DFT results

According to RPBE ΔSCF on r2SCAN+rVV10 geometries, a surface Pt atom (bonded to 9 Pt, and to C of the adsorbate; 0.2 Å above the adsorbate-free surface's top heavy atom; one of 2 alike) beside the adsorbed product of the step Ru(dmbd)(CO)3 → Ru(dmbd)(CO)2* + CO* (dmbd = 2,3-dimethylbutadiene) on pristine Pt(111) (adsorbed at an areal density of 0.94/nm²) (remark: its lab check passed, but had no case like this; the program warned about the relaxation's electronic state; the product may have lower forms) has a Pt 4f7/2 core-electron binding energy (CEBE) from E_F on a scale anchored to one measured line of 71.62 eV and a Pt 4f7/2 relative binding energy (substrate line set to zero) of 0.56 eV.